Simulation summary

DFT-r2SCAN gives monoclinic CsSb₂F₇ [C2/c] an electron mass (along c) of 1.2 m_e, an electron mass (along b) of 1.3 m_e and an electron mass (along a) of 6.8 m_e.